monoclinic Sn2GeSeS2 (space group Cm); GGA-PBEsol; mean Se–neighbor distance (6 nearest neighbors): 2.862 Å; mean S–neighbor distance (6 nearest neighbors): 2.857 Å